Computed values

crystal; system; functional; remark; O–Ga bond length [Å]; O–In bond length [Å]; surface–adsorbate O–Zr bond length [Å]
amorphous InGaZnO4 with 6.9 OH groups/nm²; "surface O atom (bonded to Ga and In, and to Zr of the adsorbate; 0.4 Å below the adsorbate-free surface's top heavy atom) beside reacted Zr(NEtMe)4 (turned into C12H33N4Zr (with H from the slab, on Ga and O)), adsorbate coverage of 0.43 per nm²"; r2SCAN+rVV10; "one small patch, and a learned potential made the glass; the surface is metastable, as it has a lower form; other products may be lower"; 1.91; 2.06; 2.18